MACE-MPA-0 (machine-learned potential) run on Al5 As5 Sc1 Se1 [P1] finished: vt (polycrystal) = 2.998 km/s, elastic Debye temperature θD = 372.4 K
PBEsol run on Br1 Cl3 Fr3 K1 [Amm2] finished: calculated VBM–CBM gap = 4.0 eV
PBEsol run on Ge2 Se1 Sn2 Te3 [Cm] finished: volume per atom = 27 Å^3/atom
rVV10 run on Mn1 Nb2 S4 Se2 [P3m1], Zr_Nb (site 2 of 2), 1 out of 8 (remark: not the ground state) finished: cell parameter a = 3.416 Å, cell length c = 18.75 Å, avg. dopant–NN distance (6 neighbors) = 2.576 Å, per-atom volume change ΔV/V0 = 1.357 %